r2SCAN+rVV10 gives a neutral Cu interstitial in rhombohedral In₅AlAs₆ (R3) (24-atom supercell, referenced to the pure elements) (remark: doubtful) a formation energy of 1.85 eV.